amorphous SiO2 with 4.1 OH per nm², band of the symmetric C-H stretch of CH3 bonded to C (the lower in wavenumber of 2 such; one mode per cell) at the reacting site before the step (O)2Hf(NEtMe)2* + H2O → (O)2Hf(NEtMe)(OH)* + HNEtMe (earlier: Hf(NEtMe)4 binds at O-H and loses NEtMe as HNEtMe, then the grafted group loses NEtMe as HNEtMe to another O-H), 1.5 nm² cell by r2SCAN+rVV10 (remark: one small patch, and a learned potential made the glass) → mean internuclear distance r of the bonds taking part in the stretch 1.099 Å, bond-projected interatomic force constant in Cartesian coordinates 28.6 eV/Å²
β-Si3N4(0001) with 6.0 NH2 and 6.0 NH per nm², band of the symmetric N-H stretch of weakly hydrogen-bonded NH2 bonded to Si (one mode per cell) at the reacting site before the step N-H* + SiCl4 → N-SiCl3* + HCl, 1.5 nm² cell by PBEsol → mean internuclear distance r of the bonds taking part in the stretch 1.023 Å
bare monoclinic HfO$_{2}$ ($\bar{1}$11) slab, band of the symmetric Mo-F stretch of F bonded to Mo (one mode per cell) at the reacting site after the step MoF6 → MoF5* + F*, 1.3 nm² cell by r2SCAN+rVV10 (remark: other bonds also changed, which the equation doesn't show; the product may have lower forms) → mean internuclear distance r of the bonds taking part in the stretch 1.845 Å, bond-projected interatomic force constant in Cartesian coordinates 23.3 eV/Å²
otherwise H-passivated Si(001)-(2×1) surface, band of the Ge-B stretch of BH2 bonded to Ge and Si (mixed with the bend of SiH bonded to B and two Si; skeletal bend at SiH bonded to B and two Si; the lower in wavenumber of 2 such; one mode per cell) at the reacting site after the step BH3(g) → BH2* + H* (at the two atoms of one dimer (bare Si and bare Ge)), 2.4 nm² cell by PBEsol (remark: other bonds also changed, which the equation doesn't show; the product may have lower forms) → mean internuclear distance r of the bonds taking part in the stretch 1.985 Å
a-InGaZnO$_{4}$ with 6.9 surface OH sites per nm², band of the antisymmetric Hf-Cl stretch of Cl bonded to Hf (one mode per cell) at the reacting site after the step O-H* + O-HfCl3* → (O)2HfCl2* + HCl (earlier: HfCl4 binds at O-H and loses Cl as HCl), 1.2 nm² cell by PBEsol (remark: one small patch, and a learned potential made the glass; the product may have lower forms) → mean internuclear distance r of the bonds taking part in the stretch 2.345 Å